Calculated properties

Calculations on Co2NiSi6 (Immm) with PBE yield a density of states within about 0.2 eV of the Fermi level of 0.222 states/eV per atom.

With LDA, we obtain for InGa3N3As (P3m1) a density of states within about 0.2 eV of the Fermi level of 0.118 states/eV per atom.

With LDA, we obtain for ScTi6V (P-6m2) a density of states within about 0.2 eV of the Fermi level of 1.125 states/eV per atom.

With LDA, we obtain for Tl3Al (P-6m2) (at 2 GPa) (remark: doubtful) a density of states within about 0.2 eV of the Fermi level of 0.329 states/eV per atom.